Formula & Case & Functional & EB(Pt 4f7/2) (EF = 0, calibrated to one experimental line) [eV] & ΔBE(Pt 4f7/2) vs. the substrate peak [eV] & Pt 4f7/2 BE shift from the substrate line (initial-state part only) [eV] & Pt 4f7/2 final-state shift vs. the substrate line [eV] \\
\hline
pristine Pt(111) & surface Pt atom (bonded to 9 Pt, and to O of the adsorbate; level with the adsorbate-free surface's top heavy atom) beside intact adsorbed iPrOH, surface coverage 0.94 nm⁻² & r2SCAN ΔSCF on r2SCAN+rVV10 geometries & 70.99 & -0.08 & -0.05 & -0.03 \\